Calculated properties

Formula & Symmetry & System & Theory & Remark & Surface energy [J/m²] \\
\hline
BaIr$_2$(001) surface & P4$_3$32 & 8.4-Å-thick slab & DFT (LDA) & doubtful: it includes the strain energy of another functional's geometry & 1.88 \\
In$_3$AlAs$_2$Sb$_2$(11-20) surface & P3m1 & 8.8-Å-thick slab & r2SCAN+D3(BJ)-ATM & doubtful: it includes the strain energy of another functional's geometry & 0.45 \\
SrIn5 & P6/mmm & (11-20) surface, 10.3 Å film & DFT-HSE06 & doubtful: it includes the strain energy of another functional's geometry & 0.53 \\
NbPd$_2$(100) surface & I4/mmm & 5.0-Å-thick slab & DFT-r2SCAN & - & 2.31 \\
Pd$_5$Au$_4$Bi(110) surface & P4/mmm & 4.7-Å-thick slab & DFT-r2SCAN & - & 0.97 \\
Pt2Cu & Cmcm & (001) surface, 9.7 Å film & SevenNet-l3i5 (machine-learned potential) & - & 1.44 \\
Rh2ZnIn5 & P42/m & (001) surface, 10.7 Å film & vdW-DF3-opt2 & doubtful: it includes the strain energy of another functional's geometry & 1.24 \\
NaLiBe2P2 & P-3m1 & (11-20) surface, 7.3 Å film & DFT-PBEsol & - & 0.78 \\
lautite (CuAsS) & Pnma & (110) surface, 5.3 Å film & DFT-r2SCAN & doubtful: it includes the strain energy of another functional's geometry & 0.53 \\
PtNiO$_2$(11-20) surface & R-3m & 4.3-Å-thick slab & PET-OMat-S (machine-learned potential) & not the ground state & 1.13 \\
ScInZnSe$_3$(010) surface & P2$_1$/m & 7.8-Å-thick slab & HSEsol & doubtful: it includes the strain energy of another functional's geometry & 0.45 \\
Zr$_8$CN$_2$(010) surface & C2/m & 7.7-Å-thick slab & r2SCAN+D3(BJ) & - & 2.21 \\
Ir$_2$PtNiAl$_4$(110) surface & P4mm & 10.4-Å-thick slab & MACE-MPA-0 (machine-learned potential) & - & 1.53 \\
RbKCaH$_4$(100) surface & I4mm & 6.6-Å-thick slab & DFT-r2SCAN & - & 0.31 \\
CaScSe2 & P4/nmm & (100) surface, 7.9 Å film & DFT-r2SCAN & - & 0.85 \\
Pd$_5$Ag$_2$(001) surface & C2/c & 10.7-Å-thick slab & rev-vdW-DF2 & doubtful: it includes the strain energy of another functional's geometry & 1.77 \\
V2Mo13 & P-1 & (001) surface, 12.7 Å film & r2SCAN+SOC & doubtful: it includes the strain energy of another functional's geometry & 3.46 \\
BaGa$_3$Al(100) surface & I4mm & 13.6-Å-thick slab & MACE-MPA-0 (machine-learned potential) & - & 0.61 \\
V$_3$Rh$_2$(101) surface & I4/mmm & 8.6-Å-thick slab & DFT-r2SCAN & - & 2.93 \\
Ti4RuPd & P4/mmm & (101) surface, 5.8 Å film & DFT-r2SCAN & - & 2.40 \\
TlCu3Se2 & C2/m & (110) surface, 11.1 Å film & DFT-r2SCAN & - & 0.33 \\
BaCa$_3$Ge$_2$(110) surface & Pmc2$_1$ & 4.3-Å-thick slab & DFT-HSE06 & - & 0.65 \\
Li2CuSn2 & I41/amd & (101) surface, 8.6 Å film & PET-OMat-S (machine-learned potential) & - & 0.68 \\
CuPbF$_6$(11-20) surface & R-3 & 10.8-Å-thick slab & DFT (LDA) & doubtful: it includes the strain energy of another functional's geometry & 0.97 \\
TiCu$_2$Al(10-10) surface & P6$_3$/mmc & 10.6-Å-thick slab & optPBE-vdW & doubtful: it includes the strain energy of another functional's geometry & 2.18 \\
Sr2Cu & I4/mmm & (100) surface, 9.5 Å film & HISS & doubtful: it includes the strain energy of another functional's geometry & 0.55 \\
Sr$_2$NiGe$_2$(010) surface & C2/m & 6.4-Å-thick slab & SG4 & doubtful: it includes the strain energy of another functional's geometry & 0.98 \\
Ti3Zr2C2N3 & C2/m & (100) surface, 17.9 Å film & MACE-MPA-0 (machine-learned potential) & - & 3.36 \\
La$_2$AsTe(110) surface & P4/mmm & 12.5-Å-thick slab & DFT-HSE06 & doubtful: it includes the strain energy of another functional's geometry & 0.44 \\
Pd$_8$AgZn$_2$(001) surface & Immm & 11.9-Å-thick slab & optB88-vdW & doubtful: it includes the strain energy of another functional's geometry & 1.62 \\
Ti$_2$Ta$_5$(100) surface & I4/mmm & 6.5-Å-thick slab & DFT-r2SCAN & doubtful: the cells may differ in a second way, such as a distortion that only some of them made, so their differences needn't come from the stated change & 2.47 \\
FeNi$_2$(001) surface & Cmcm & 3.5-Å-thick slab & HISS & doubtful: it includes the strain energy of another functional's geometry & 1.58 \\